Relaxed structures from a DFT study of Si on C's site at the 30° Shockley partial in C (Fd-3m)

They can include metastable forms and reference structures, such as a clean host or a free molecule. Learned potentials proposed many of the starting structures, and made any amorphous part.

The defect in the dipole's cell (C575Si, charge +2), relaxed in r2SCAN:
576
Lattice="13.4648 -12.3769 0.6472 12.7765 12.3769 -0.4994 0 0 10.0687" pbc="T T T"
C 7.863 5.906 -0.176
C 10.813 3.851 -0.058
C 16.62 4.384 -0.078
C 12.257 5.909 -0.055
C 16.609 5.916 -0.088
C 9.332 6.423 -0.109
C 13.711 6.421 -0.051
C 18.055 6.432 -0.129
C 9.351 7.978 -0.088
C 9.401 1.781 -0.024
C 13.773 1.802 0.009
C 10.847 2.308 -0.018
C 15.209 2.322 -0.014
C 15.179 3.863 -0.047
C 12.267 4.366 -0.046
C 13.721 7.962 -0.035
C 10.825 8.484 -0.041
C 15.171 8.47 -0.045
C 10.872 10.031 0.013
C 15.195 10.011 -0.007
C 12.338 10.544 0.033
C 8.115 -0.293 0.134
C 12.396 -0.261 0.084
C 9.507 0.236 0.077
C 8.141 -1.854 0.207
C 18.371 -4.401 0.309
C 6.736 -3.942 0.312
C 6.734 -2.454 0.303
Si 19.889 -2.223 0.305
C 5.279 -4.428 0.373
C 19.86 -3.991 0.382
C 3.852 -1.86 0.467
C 3.886 -0.282 0.56
C 2.505 0.25 0.625
C 21.554 -1.714 0.658
C 2.63 1.814 0.746
C 25.885 -0.262 0.766
C 24.467 0.267 0.805
C 4.129 2.313 0.806
C 21.559 -0.188 0.893
C 4.16 3.859 0.867
C 21.672 2.391 0.997
C 21.684 3.914 1.011
C 5.643 4.351 0.981
C 20.233 1.905 1.118
C 8.608 3.838 1.139
C 18.789 4.413 1.11
C 18.782 5.933 1.106
C 7.131 6.42 1.059
C 6.026 -0.437 1.202
C 7.182 1.743 1.156
C 15.946 1.815 1.246
C 8.638 2.291 1.188
C 17.374 2.346 1.201
C 13.002 3.855 1.222
C 17.35 3.882 1.168
C 10.071 4.361 1.179
C 14.448 4.371 1.213
C 10.065 5.91 1.169
C 14.437 5.91 1.203
C 11.528 6.422 1.199
C 15.885 6.423 1.183
C 11.543 7.969 1.219
C 15.889 7.956 1.194
C 13.004 8.478 1.234
C 14.574 -0.254 1.331
C 18.875 -0.182 1.334
C 11.657 0.251 1.333
C 16.004 0.271 1.305
C 11.592 1.795 1.265
C 13.035 2.313 1.257
C 13.042 10.024 1.28
C 14.496 10.536 1.279
C 11.754 -10.539 1.39
C 13.208 -10.029 1.389
C 13.242 -8.484 1.434
C 14.703 -7.977 1.45
C 13.235 -3.86 1.443
C 13.197 -2.317 1.408
C 10.287 -1.816 1.419
C 14.638 -1.799 1.4
C 10.226 -0.272 1.36
C 7.346 0.201 1.353
C 10.353 -7.959 1.473
C 10.355 -6.425 1.483
C 14.713 -6.431 1.468
C 11.803 -5.914 1.463
C 16.175 -5.925 1.499
C 11.789 -4.374 1.453
C 16.167 -4.373 1.488
C 8.887 -3.883 1.497
C 17.628 -3.856 1.531
C 8.86 -2.344 1.465
C 17.566 -2.294 1.502
C 20.22 0.432 1.476
C 19.118 -6.463 1.623
C 7.457 -5.936 1.56
C 7.45 -4.416 1.556
C 6.008 -1.909 1.551
C 18.961 -1.7 1.637
C 20.606 -4.405 1.697
C 4.557 -3.916 1.656
C 4.572 -2.392 1.672
C 22.093 -3.876 1.805
C 4.738 0.212 1.795
C 22.172 -2.316 1.89
C 23.647 -1.823 1.945
C 1.787 -0.27 1.866
C 0.368 0.258 1.904
C 23.754 -0.25 2.052
C 22.376 0.297 2.118
C 4.865 1.764 2.062
C 22.399 1.865 2.205
C 6.385 2.243 2.306
C 6.386 3.818 2.288
C 20.961 4.425 2.293
C 7.862 5.904 2.346
C 19.505 2.453 2.365
C 19.504 3.94 2.354
C 7.861 4.345 2.361
C 16.622 4.384 2.439
C 16.611 5.917 2.429
C 9.331 6.425 2.411
C 18.058 6.432 2.388
C 9.347 7.981 2.43
C 18.111 0.315 2.542
C 9.393 1.78 2.496
C 13.776 1.802 2.526
C 18.09 1.864 2.465
C 10.844 2.306 2.501
C 15.212 2.322 2.504
C 10.811 3.85 2.46
C 15.181 3.863 2.471
C 12.266 4.366 2.472
C 12.257 5.91 2.463
C 13.712 6.421 2.466
C 13.723 7.964 2.482
C 10.823 8.485 2.481
C 15.176 8.473 2.472
C 10.876 10.033 2.54
C 15.208 10.016 2.508
C 13.916 -10.549 2.636
C 12.403 -0.26 2.6
C 16.721 -0.235 2.591
C 9.468 0.238 2.607
C 13.835 0.257 2.581
C 12.337 10.544 2.559
C 11.054 -10.01 2.676
C 15.387 -10.038 2.658
C 11.075 -8.472 2.713
C 15.425 -8.493 2.71
C 12.524 -7.966 2.703
C 12.53 -6.425 2.718
C 13.983 -5.916 2.721
C 9.617 -4.386 2.744
C 13.97 -4.373 2.712
C 11.057 -3.866 2.712
C 15.421 -3.859 2.725
C 11.024 -2.325 2.678
C 15.373 -2.312 2.69
C 8.118 -1.836 2.729
C 12.458 -1.806 2.656
C 16.804 -1.789 2.701
C 8.024 -0.301 2.662
C 16.899 -7.992 2.758
C 8.184 -6.435 2.796
C 16.911 -6.438 2.776
C 9.63 -5.918 2.754
C 18.383 -5.931 2.843
C 18.381 -4.365 2.825
C 6.717 -3.899 2.833
C 6.7 -2.353 2.824
C 5.277 -4.419 2.892
C 19.858 -3.841 2.894
C 19.855 -2.259 2.895
C 3.887 -1.859 2.982
C 21.413 -1.773 3.117
C 3.991 -0.301 3.065
C 2.552 0.245 3.125
C 20.274 0.431 3.177
C 25.876 -0.261 3.297
C 21.592 -0.216 3.328
C 24.457 0.27 3.335
C 2.642 1.811 3.258
C 4.135 2.307 3.319
C 4.165 3.859 3.381
C 20.258 1.905 3.541
C 21.681 2.399 3.495
C 21.688 3.918 3.524
C 5.645 4.353 3.495
C 18.788 4.415 3.637
C 18.782 5.934 3.63
C 7.123 6.44 3.564
C 7.16 1.736 3.683
C 8.631 2.285 3.708
C 17.371 2.35 3.726
C 8.604 3.835 3.658
C 13.002 3.856 3.739
C 17.348 3.885 3.693
C 10.069 4.36 3.697
C 14.448 4.371 3.729
C 10.063 5.91 3.685
C 14.437 5.91 3.72
C 11.528 6.421 3.717
C 15.884 6.422 3.701
C 11.543 7.967 3.736
C 15.888 7.954 3.712
C 18.967 -0.198 3.767
C 11.66 0.251 3.842
C 15.997 0.269 3.833
C 11.593 1.796 3.78
C 15.944 1.816 3.77
C 13.035 2.313 3.773
C 13.005 8.478 3.751
C 13.046 10.023 3.796
C 14.5 10.536 3.793
C 11.752 -10.538 3.912
C 13.207 -10.027 3.91
C 13.194 -2.317 3.928
C 10.288 -1.817 3.93
C 14.631 -1.801 3.922
C 10.232 -0.271 3.868
C 14.569 -0.254 3.857
C 7.27 0.2 3.937
C 13.241 -8.483 3.952
C 10.355 -7.956 3.989
C 14.703 -7.975 3.968
C 10.356 -6.424 4
C 14.714 -6.429 3.986
C 11.802 -5.913 3.981
C 16.178 -5.92 4.016
C 11.788 -4.374 3.971
C 16.168 -4.369 4.004
C 8.887 -3.883 4.008
C 13.233 -3.861 3.961
C 17.633 -3.848 4.043
C 8.861 -2.345 3.976
C 17.6 -2.295 3.996
C 19.08 -1.744 4.035
C 19.119 -6.455 4.137
C 7.457 -5.935 4.07
C 7.45 -4.416 4.064
C 20.597 -4.366 4.203
C 4.553 -3.919 4.178
C 4.563 -2.399 4.208
C 5.984 -1.906 4.16
C 22.078 -3.868 4.321
C 22.113 -2.312 4.387
C 23.61 -1.815 4.448
C 1.799 -0.271 4.372
C 4.659 0.219 4.377
C 0.378 0.258 4.41
C 5.971 -0.434 4.524
C 23.697 -0.248 4.58
C 22.256 0.299 4.64
C 4.844 1.774 4.591
C 22.358 1.858 4.721
C 6.377 2.256 4.825
C 6.382 3.824 4.805
C 20.963 4.417 4.809
C 19.538 2.353 4.875
C 19.522 3.898 4.867
C 7.858 4.351 4.874
C 7.858 5.915 4.857
C 16.609 5.918 4.946
C 9.329 6.428 4.925
C 18.055 6.433 4.905
C 9.343 7.983 4.944
C 18.212 0.302 5.035
C 9.401 1.78 5.01
C 13.772 1.803 5.043
C 18.117 1.838 4.969
C 10.847 2.308 5.017
C 15.208 2.323 5.02
C 10.813 3.851 4.976
C 15.178 3.864 4.988
C 12.267 4.366 4.989
C 16.619 4.387 4.956
C 12.257 5.909 4.98
C 13.711 6.42 4.984
C 13.721 7.962 4.999
C 10.819 8.486 4.993
C 15.171 8.47 4.99
C 10.861 10.032 5.046
C 15.197 10.011 5.028
C 12.394 -0.26 5.118
C 16.765 -0.241 5.089
C 9.507 0.235 5.111
C 13.826 0.257 5.098
C 12.334 10.545 5.067
C 13.92 -10.549 5.15
C 11.039 -10.019 5.195
C 15.39 -10.038 5.173
C 11.068 -8.476 5.23
C 15.427 -8.493 5.225
C 12.521 -7.969 5.22
C 12.529 -6.426 5.235
C 13.983 -5.916 5.238
C 13.97 -4.372 5.228
C 11.055 -3.866 5.229
C 15.425 -3.858 5.24
C 11.019 -2.324 5.196
C 15.386 -2.312 5.197
C 8.141 -1.854 5.241
C 12.453 -1.806 5.173
C 16.838 -1.787 5.202
C 8.115 -0.293 5.168
C 16.9 -7.992 5.273
C 8.182 -6.434 5.313
C 16.912 -6.438 5.292
C 9.628 -5.918 5.271
C 9.614 -4.385 5.261
C 18.38 -4.362 5.34
C 6.736 -3.941 5.347
C 6.734 -2.454 5.337
C 18.383 -5.928 5.358
C 5.28 -4.427 5.408
C 19.854 -3.832 5.409
C 19.851 -2.251 5.384
C 3.853 -1.86 5.501
C 21.379 -1.77 5.639
C 3.887 -0.281 5.595
C 2.506 0.25 5.66
C 25.882 -0.262 5.801
C 24.461 0.267 5.838
C 2.631 1.815 5.78
C 4.129 2.315 5.84
C 21.506 -0.216 5.908
C 4.162 3.862 5.9
C 21.67 2.39 6.029
C 21.684 3.914 6.045
C 5.644 4.354 6.013
C 20.232 1.908 6.147
C 18.788 4.414 6.143
C 18.782 5.934 6.14
C 7.122 6.439 6.077
C 6.026 -0.437 6.236
C 7.182 1.743 6.189
C 8.638 2.29 6.221
C 17.373 2.35 6.23
C 8.608 3.837 6.17
C 17.349 3.884 6.2
C 10.07 4.361 6.212
C 14.448 4.371 6.247
C 10.064 5.911 6.201
C 14.437 5.91 6.238
C 11.528 6.422 6.232
C 15.885 6.423 6.218
C 15.889 7.956 6.228
C 18.889 -0.199 6.336
C 16.002 0.27 6.334
C 11.591 1.795 6.3
C 15.945 1.816 6.277
C 13.034 2.313 6.291
C 13.001 3.856 6.257
C 11.542 7.969 6.251
C 13.004 8.478 6.267
C 13.043 10.024 6.311
C 14.496 10.536 6.311
C 11.752 -10.54 6.424
C 13.208 -10.029 6.424
C 13.194 -2.317 6.44
C 14.634 -1.801 6.43
C 10.225 -0.272 6.395
C 14.572 -0.254 6.362
C 7.346 0.201 6.387
C 11.656 0.251 6.368
C 13.241 -8.484 6.468
C 10.352 -7.959 6.508
C 14.703 -7.977 6.484
C 10.355 -6.426 6.517
C 14.714 -6.43 6.502
C 11.802 -5.914 6.497
C 16.177 -5.922 6.532
C 11.788 -4.375 6.487
C 16.166 -4.371 6.52
C 8.886 -3.882 6.532
C 13.233 -3.861 6.477
C 8.859 -2.344 6.5
C 17.591 -2.3 6.503
C 10.286 -1.817 6.454
C 19.055 -1.752 6.519
C 20.214 0.436 6.495
C 7.457 -5.935 6.595
C 7.45 -4.415 6.591
C 17.628 -3.851 6.557
C 6.009 -1.909 6.585
C 19.118 -6.455 6.653
C 20.596 -4.368 6.717
C 4.558 -3.916 6.691
C 4.573 -2.392 6.706
C 22.08 -3.871 6.836
C 4.738 0.212 6.829
C 22.116 -2.321 6.896
C 1.787 -0.27 6.899
C 0.367 0.258 6.937
C 23.619 -1.821 6.956
C 23.74 -0.254 7.078
C 22.356 0.278 7.143
C 4.865 1.764 7.096
C 22.391 1.857 7.234
C 6.385 2.243 7.338
C 6.385 3.818 7.32
C 20.96 4.426 7.327
C 19.504 2.454 7.394
C 19.503 3.94 7.387
C 7.861 4.344 7.387
C 7.862 5.901 7.367
C 9.331 6.424 7.441
C 18.058 6.432 7.422
C 18.107 0.313 7.545
C 9.393 1.78 7.53
C 18.089 1.862 7.482
C 10.844 2.306 7.535
C 15.212 2.322 7.537
C 10.811 3.85 7.493
C 15.181 3.863 7.504
C 12.266 4.366 7.506
C 16.622 4.384 7.473
C 12.257 5.91 7.496
C 16.611 5.917 7.464
C 13.712 6.421 7.5
C 9.346 7.981 7.461
C 13.723 7.964 7.515
C 10.822 8.485 7.509
C 15.176 8.473 7.506
C 15.208 10.016 7.542
C 12.402 -0.26 7.634
C 16.718 -0.234 7.612
C 9.468 0.238 7.642
C 13.835 0.257 7.613
C 13.776 1.802 7.56
C 10.872 10.032 7.558
C 12.335 10.544 7.582
C 13.916 -10.55 7.67
C 11.05 -10.015 7.709
C 15.386 -10.038 7.692
C 11.072 -8.474 7.746
C 15.425 -8.493 7.744
C 12.522 -7.968 7.736
C 13.97 -4.373 7.745
C 11.057 -3.866 7.746
C 11.024 -2.325 7.713
C 15.374 -2.313 7.707
C 12.458 -1.806 7.689
C 16.809 -1.788 7.708
C 8.024 -0.301 7.696
C 16.899 -7.992 7.791
C 8.184 -6.435 7.83
C 12.529 -6.426 7.751
C 16.911 -6.439 7.809
C 9.629 -5.918 7.788
C 13.983 -5.917 7.755
C 9.617 -4.386 7.778
C 15.421 -3.859 7.755
C 8.118 -1.836 7.763
C 18.381 -5.931 7.874
C 5.277 -4.419 7.926
C 18.378 -4.366 7.854
C 6.717 -3.899 7.868
C 19.85 -3.841 7.919
C 6.7 -2.353 7.859
C 19.836 -2.255 7.855
C 3.887 -1.86 8.016
C 21.403 -1.775 8.143
C 3.991 -0.301 8.099
C 2.552 0.244 8.158
C 20.263 0.434 8.199
C 25.874 -0.262 8.326
C 2.641 1.81 8.292
C 21.579 -0.22 8.362
C 24.453 0.269 8.364
C 4.134 2.306 8.352
C 4.163 3.856 8.414
C 21.679 2.398 8.526
C 5.644 4.349 8.527
C 20.255 1.904 8.572
C 21.687 3.917 8.556
C 7.131 6.415 8.582
C 18.93 -0.17 8.748
C 7.16 1.736 8.717
C 8.631 2.285 8.741
C 8.604 3.835 8.69
C 17.349 3.882 8.725
C 10.069 4.359 8.73
C 18.788 4.413 8.671
C 10.064 5.909 8.718
C 18.782 5.933 8.665
C 11.528 6.421 8.749
C 15.884 6.422 8.735
C 15.887 7.954 8.747
C 11.593 1.796 8.815
C 15.944 1.815 8.802
C 13.036 2.313 8.807
C 17.372 2.346 8.755
C 13.002 3.855 8.773
C 14.448 4.37 8.763
C 14.437 5.909 8.754
C 11.543 7.968 8.768
C 13.005 8.478 8.784
C 13.044 10.023 8.826
C 14.499 10.536 8.825
C 11.75 -10.539 8.944
C 13.206 -10.028 8.943
C 18.985 -1.675 8.918
C 10.233 -0.27 8.902
C 14.57 -0.254 8.889
C 11.66 0.25 8.877
C 15.997 0.269 8.862
C 13.24 -8.483 8.986
C 10.354 -7.957 9.023
C 14.702 -7.976 9.001
C 10.356 -6.425 9.034
C 14.713 -6.43 9.019
C 11.803 -5.914 9.015
C 16.176 -5.923 9.049
C 11.789 -4.374 9.005
C 16.168 -4.37 9.037
C 8.887 -3.883 9.043
C 13.234 -3.861 8.995
C 8.861 -2.345 9.011
C 13.197 -2.317 8.96
C 17.568 -2.283 8.994
C 10.289 -1.817 8.965
C 14.636 -1.8 8.951
C 7.27 0.2 8.971
C 7.457 -5.936 9.105
C 7.45 -4.416 9.098
C 17.631 -3.85 9.07
C 19.117 -6.464 9.167
C 20.607 -4.415 9.227
C 4.553 -3.92 9.213
C 4.562 -2.399 9.242
C 5.984 -1.906 9.195
C 22.089 -3.877 9.358
C 22.16 -2.31 9.417
C 1.798 -0.272 9.405
C 4.658 0.218 9.412
C 0.377 0.257 9.443
C 23.634 -1.817 9.465
C 5.97 -0.434 9.559
C 23.704 -0.247 9.608
C 4.844 1.773 9.625
C 22.265 0.309 9.673
C 22.361 1.862 9.752
C 6.382 3.823 9.84
C 20.963 4.416 9.844
C 6.377 2.255 9.86
C 19.538 2.348 9.911
C 19.522 3.895 9.902
C 7.86 4.347 9.91
C 18.115 1.837 10.005
C 16.761 -0.238 10.124
C 13.829 0.257 10.133
C 18.201 0.305 10.066
C 13.919 -10.551 10.184
C 11.04 -10.017 10.228
C 15.388 -10.041 10.206
C 11.021 -2.324 10.23
C 15.386 -2.31 10.232
C 12.456 -1.806 10.207
C 16.832 -1.781 10.234
C 11.068 -8.475 10.264
C 15.425 -8.497 10.259
C 12.521 -7.968 10.254
C 16.895 -8 10.307
C 16.906 -6.45 10.326
C 8.182 -6.435 10.347
C 12.529 -6.426 10.269
C 9.628 -5.919 10.306
C 13.984 -5.916 10.273
C 9.615 -4.385 10.295
C 13.972 -4.371 10.263
C 11.055 -3.866 10.264
C 15.427 -3.857 10.274
C 18.367 -5.951 10.392
